We ran r2SCAN meta-GGA on orthorhombic K-Ba-Hg compound KBaHg4 (Imm2, No. 44) and found that its states at Fermi level with spin-orbit coupling is 0.71 per eV per atom.